Calculated properties

| Formula | Symmetry | Theory | Magnetic moment per atom [μ_B/atom] | experiment |
|---|---|---|---|---|
| MnPtSb | F-43m | GGA-PBEsol | 1.34 | saturation moment per atom 1.3 μB (C1b, approximate value) |